- Ca₃BiO₆ [No. 148]: SCAN (remark: doubtful: it includes the strain energy of another functional's geometry) energy of formation -2.22 eV/atom
- Sr₄Ga₃Si [No. 25]: DFT (r2SCAN) energy of formation -0.50 eV/atom
- Ba₂PtNi₃ [No. 166]: DFT-PBEsol energy of formation -0.17 eV/atom
- Li₇Nb₁₂N₂₄ [No. 2]: DFT (r2SCAN) energy of formation -0.65 eV/atom
- Hf₄SnBN₄ [No. 87]: DFT (LDA) (remark: doubtful: it includes the strain energy of another functional's geometry) energy of formation -1.33 eV/atom
- ScTiCu [No. 65]: DFT-PBEsol energy of formation -0.04 eV/atom
- Hg2SiS4 [I-42m]: MACE-MPA-0 (machine-learned potential) energy of formation -0.36 eV/atom
- Ti₃Ru₂Mg₃ [No. 189]: DFT-PBEsol energy of formation -0.17 eV/atom
- RuRhCo₄ [No. 12]: hybrid DFT (HSE06) (remark: doubtful: it includes the strain energy of another functional's geometry) energy of formation 0.18 eV/atom
- Hf₃Nb₃N₄O₆ [No. 38]: DFT-PBEsol energy of formation -2.34 eV/atom
- Co₇AgNi₂ [No. 156]: DFT (r2SCAN) energy of formation 0.11 eV/atom
- Co₂Ge [No. 62], ferromagnetic configuration: DFT (r2SCAN) (remark: doubtful) energy of formation -0.01 eV/atom
- Ag₂CuSiO₄ [No. 82]: DFT (r2SCAN) energy of formation -1.30 eV/atom
- Ga2AlPS3 [Cm]: DFT-PBEsol energy of formation -0.71 eV/atom
- Ga₆AlN₃As₄ [No. 44]: vdW-DF2 energy of formation -0.13 eV/atom
- Y₂Ru₃Au [No. 166]: hybrid DFT (HSE06) (remark: doubtful: it includes the strain energy of another functional's geometry) energy of formation -0.41 eV/atom